crystal & case & functional & remark & NQCC C_Q for Ga-71 [MHz] \\
\hline
amorphous InGaZnO4 of low density (4.75 g/cm³) & Ga atom (bonded to 4 O; 3.21 Å from the defect) at an O vacancy holding two H (charge +2; as one H on metal and a hydroxyl; the missing O was bonded to 2 In and 1 Ga; nearest metals Ga at 1.7 Å, In at 2.0 Å, In at 2.3 Å, In at 3.6 Å and Zn at 4.6 Å) & HSE06 on r²SCAN geometries & such values missed their lab check; a learned potential made the glass & 9.7 \\
amorphous Ga$_2$O$_3$ (a-Ga$_2$O$_3$) & Ga atom (bonded to 4 O; 2.33 Å from the defect) at an O vacancy (charge +2; the missing O was bonded to 3 Ga; nearest metals Ga at 1.9 Å, Ga at 2.1 Å, Ga at 2.3 Å, Ga at 3.0 Å and Ga at 3.1 Å) & LAK on r²SCAN geometries & such values missed their lab check; a learned potential made the glass; includes a lasting rearrangement of the glass & 29.6 \\